{"compound": "Ag1 Co1 Ge4 Ni2", "space_group": "No. 6", "method": "MACE-MPA-0 (machine-learned potential)", "lowest optical phonon at the zone centre (negative if imaginary) [cm⁻¹]": 77.45}
{"compound": "As1 Sb3", "space_group": "No. 166", "system": "-1.5% (0001) biaxial strain", "method": "PET-OMAD-S (machine-learned potential)", "remark": "without LO-TO splitting", "top optical phonon [cm-1]": 165}
{"compound": "MgBe4SSe4", "space_group": "Imm2", "method": "DFT-PBEsol", "lowest optical phonon at the zone centre (negative if imaginary) [cm⁻¹]": 66.69}
{"compound": "S1 Sb1 Th1", "space_group": "No. 129", "method": "DFT-PBEsol", "shear modulus (Hill average) [GPa]": 49.28, "Young's modulus (Hill average) [GPa]": 125.8, "elastic constant C11 [GPa]": 145.4, "elastic constant C12 [GPa]": 93.13, "elastic constant C13 [GPa]": 47.00, "elastic constant C33 [GPa]": 179.2}
{"compound": "Ag3 Cu3 Sn2", "space_group": "No. 25", "method": "PET-OMat-S (machine-learned potential)", "volume [Å³/atom]": 17.1}
{"compound": "La2 O4 Pt1", "space_group": "No. 139", "system": "at a pressure of 2 GPa", "method": "DFT-PBE", "lattice constant a [Å]": 4.074, "lattice constant c [Å]": 12.68, "density [g/cm³]": 8.473, "mean distance to the nearest neighbour [Å]": 2.235, "mean distance from the Pt site to its 4 nearest neighbours [Å]": 2.037}
{"compound": "CaCl2-type calcium dibromide", "method": "PBE+D3(BJ)", "calculated band gap [eV]": 4.54}
{"compound": "Co1 Mn1 Ni1 Pd1", "space_group": "No. 25", "system": "ε_biax = +2% in the (010) plane, all other strains zero", "method": "DFT (LDA)", "density of states within about 0.2 eV of the Fermi level [states/eV per atom]": 1.018, "mean Fermi velocity [10⁵ m/s]": 2.279, "spin polarisation near the Fermi level [%]": -36.59, "largest spin moment on one atom [μB]": 3.178}
{"compound": "B1 La1 Pd3", "space_group": "No. 221", "system": "at a pressure of 4 GPa", "method": "DFT-PBE", "density of states within about 0.2 eV of the Fermi level [states/eV per atom]": 0.879}
{"compound": "Nb2 Si4 Ti1 V1", "space_group": "No. 25", "system": "+2.4% uniaxial deformation along [100], cell otherwise fixed", "method": "DFT-PBEsol", "density of states within about 0.2 eV of the Fermi level [states/eV per atom]": 0.536, "energy relative to the unstrained cell [meV/atom]": 5.877, "uniaxial stress, positive in tension [GPa]": 5.144}
{"compound": "TaWMo3N5", "space_group": "P3m1", "method": "DFT (LDA)", "volume [Å³/atom]": 10.0}
{"compound": "As1 Cr1 S1 Y1", "space_group": "No. 129", "method": "DFT-PBEsol", "net moment [μB/atom]": 0.00}
{"compound": "indium orthovanadate (InVO4)", "space_group": "No. 65", "method": "PBE+U", "calculated smallest direct gap [eV]": 0.874}
{"compound": "manganese nickel nitride (Mn3NiN)", "space_group": "No. 123", "method": "DFT-r2SCAN", "calculated band gap [eV]": 0.00}
{"compound": "HgCoAlO4", "space_group": "Imma", "method": "PBE+U", "volume [Å³/atom]": 11.1}
{"compound": "In2 Mg1 O6 Si1", "space_group": "No. 187", "method": "PBE+D3(BJ)", "remark": "doubtful", "hole mass (harmonic mean over directions) [m_e]": 8.751}
{"compound": "Cl2 Y1 Zr1", "system": "two-dimensional crystal, both in-plane lattice constants changed by +3.6%", "method": "DFT-PBE", "density of states within about 0.2 eV of the Fermi level [states/eV per atom]": 0.915, "energy relative to the unstrained cell [meV/atom]": 21.57, "mean in-plane stress, positive in tension [N/m]": 3.235}
{"compound": "As1 Br2 Pb2 Rb1", "space_group": "No. 187", "method": "PET-OMat-S (machine-learned potential)", "bulk modulus [GPa]": 25}
{"compound": "C5 Hf3 Nb2", "space_group": "No. 139", "method": "DFT-PBE", "energy of formation [eV/atom]": -0.86}
{"compound": "HfCl3", "space_group": "P-31m", "method": "PBE+D3(BJ)", "density [g/cm³]": 5.037, "mean distance to the nearest neighbour [Å]": 2.507, "lattice constant a [Å]": 5.993, "lattice constant c [Å]": 6.038, "mean distance from the Hf site to its 6 nearest neighbours [Å]": 2.507}
{"compound": "Pt3NiAl4", "space_group": "R3", "system": "+2.4% biaxial strain in the (0001) plane", "method": "rSCAN", "calculated band gap [eV]": 0.00}
{"compound": "Cr1 Cu1 K4 S4", "space_group": "No. 23", "system": "+2% (001) biaxial strain", "method": "DFT-PBEsol", "net moment [μB/atom]": 0.30}
{"compound": "cadmium(II) selenide (CdSe)", "space_group": "No. 225", "method": "PBEsol+SOC", "density of states within about 0.2 eV of the Fermi level [states/eV per atom]": 0.315, "mean Fermi velocity [10⁵ m/s]": 3.984}
{"compound": "Al3 Co1", "space_group": "No. 123", "system": "+1.6% (001) biaxial strain", "method": "r2SCAN+rVV10", "calculated band gap [eV]": 0.00}
{"compound": "B2 Co1 Fe1", "space_group": "No. 31", "system": "-1% (010) biaxial strain", "method": "revPBE", "net moment [μB/atom]": 0.30}
{"compound": "boron subphosphide (B6P)", "space_group": "No. 166", "system": "at a pressure of 4.5 GPa", "method": "DFT-r2SCAN", "remark": "doubtful: the k-points may have missed a band edge, or a crossing of bands", "calculated smallest direct gap [eV]": 2.750}
{"compound": "ordered InP0.5As0.5", "space_group": "No. 115", "system": "+2.25% (001) biaxial strain", "method": "PET-OMat-S (machine-learned potential)", "energy relative to the unstrained cell [meV/atom]": 6.416, "mean in-plane stress, positive in tension [GPa]": 1.599}
{"compound": "In2Ga2Al3P7", "space_group": "I-4m2", "system": "-1% uniaxial strain along [001]", "method": "DFT-PBEsol", "mean electron mass [m_e]": 0.34}
{"compound": "Co1 Ti1", "space_group": "No. 221", "system": "-0.75% (001) biaxial strain", "method": "DFT-r2SCAN", "remark": "without LO-TO splitting", "top optical phonon [cm-1]": 248}
{"compound": "CsCl-type ruthenium monoaluminide", "system": "uniaxial [001] strain of +1.2%", "method": "SevenNet-l3i5 (machine-learned potential)", "lowest optical phonon at the zone centre (negative if imaginary) [cm⁻¹]": 231.8}
{"compound": "ordered Si0.125Ge0.875", "space_group": "No. 215", "system": "-1% (110) biaxial strain", "method": "DFT-HSE06", "calculated smallest direct gap [eV]": 0.971}
{"compound": "Cd2Sn2S2TeSe", "space_group": "Pmm2", "method": "DFT-PBE", "energy of formation [eV/atom]": -0.37}